Simulation summary

Q: What does GGA-PBEsol give for SnSi3O8 (space group #5)?
A: The volume is 15.4 Å3/atom.

Q: What does GGA-PBEsol give for zinc silicon nitride (ZnSiN2) (space group #156) (uniaxial strain ε = -0.8% along [1-100])?
A: The energy difference ΔE with respect to the unstrained lattice is 0.577 meV per atom and the longitudinal stress in uniaxial tension (+) or compression (−) is -2.110 GPa.

Q: What does PET-MAD-S 1.6+D3(BJ) (machine-learned potential) give for VBiLi2O6 (space group #146)?
A: The arithmetic mean of the Voigt and Reuss shear moduli is 61.51 GPa, the Young's modulus (Voigt–Reuss–Hill average) is 156.6 GPa, the elastic stiffness constant C11 is 199.9 GPa, the elastic stiffness constant C12 is 62.52 GPa, the elastic stiffness constant C13 is 70.70 GPa and the elastic stiffness constant C33 is 230.0 GPa.

Task: estimate the DFT-LDA result for Zn5CdTe6 (space group #21).
Answer: K0 59 GPa

Task: estimate the GW (G₀W₀@PBE) result for HfAsI (space group #156) (ε_biax = -2% in the (0001) plane).
Answer: calculated E_gap 1.45 eV

Q: What does DFT-LDA give for Sr2Pd2In (space group C2/c) (+4.5% biaxial strain in the (100) plane, other dimensions held)?
A: The calculated E_gap is 0.00 eV.

Q: What does GGA-PBEsol give for SnZn2Se2Te (space group #156) (under an applied pressure of 1.5 GPa) (remark: doubtful: it relaxed to a cell whose proportions differ from the given one's by over 8%)?
A: The density of states within about 0.2 eV of the Fermi energy is 0.138 states/eV per atom.

Q: What does DFT-LDA give for Ge4S3Se5 (space group #5) (remark: doubtful)?
A: The mh* (harmonic average over directions) is 0.410 m_0.